formula  symmetry  system  theory  remark  result
Ni2GaGeO6  R3  neutral V_Ni (site 1 of 2), simulation box of 40 atoms  r2SCAN  -  DOS within ~0.4 eV of E_F 0.153 states/eV per atom; spin polarization around the Fermi energy 99.19 %; net magnetic moment of the simulation cell (spin only) 8 μ_B; largest single-site spin moment (m_max) 1.395 μ_B
MnCoPt2Ni2  P2/m  -  PBEsol  -  lowest zone-center optical phonon frequency (negative if imaginary) 71.86 cm^-1
ordered Sc0.375In0.375Al0.25N  P3m1  neutral Al_i, simulation box of 32 atoms  PBEsol  doubtful  calculated widest band gap in the vicinity of the Fermi level 0.551 eV
La2Ni2In(100)  P4/mbm  d_slab = 3.8 Å  r2SCAN  doubtful  WF 2.39 eV